DFT results

With HSE, we obtain for an O vacancy with added 2 F near the interface of amorphous HfO2 on amorphous SiO2 (2.0 Å into the amorphous HfO2 from interface 1) (remark: one site in one model; not checked against measurements) a binding energy (positive if bound) relative to 2 separate atoms of interstitial F 4.7 Å into the amorphous HfO2, Fermi level at the CBM of amorphous HfO2 of -2.54 eV.